DFT results

Task: estimate the r2SCAN on HSE06 geometries result for the F-vacancy pair (F(O)–V(O)) in hexagonal La2O3 (charge -3, spin 1, on the O site with 6 La at a mean 2.73 Å and the O site with 4 La at a mean 2.39 Å, about C1 symmetry, nucleus: La with 6 O at 2.41 to 3.16 Å, 3.75 Å from the atom with the most spin) (remark: hardly checked against measurements for such a metal; the ground state is unsure; the orbital term is left out, and may be large; the isotropic part lacks core polarization).
Answer: ¹³⁹La isotropic hyperfine coupling constant 71.5 MHz and anisotropic HF constant b of ¹³⁹La (defined by A∥ = a + 2b) 6.09 MHz